Ni3AgCu2Sn2 in P-4m2, neutral Ag_Cu, 32-site supercell, all Δμ = 0 relative to the elemental phases | DFT (r2SCAN) | defect formation energy 0.4 eV
Ta2Ir2AlSb (110) in I-42d, film thickness 8.6 Å | DFT (r2SCAN) | surface energy 2.3 J/m²
Ca2GeP2 (100) in Cmc21, film thickness 7.6 Å | DFT (r2SCAN) | electron affinity 2.5 eV
CoPt5 in Amm2, Pd substituting for Pt (site 3 of 5), 1 in 30 | PBEsol+DMFT | largest lasting moment of a d shell in the paramagnet 1.772 μB | largest instantaneous moment of a d shell 1.991 μB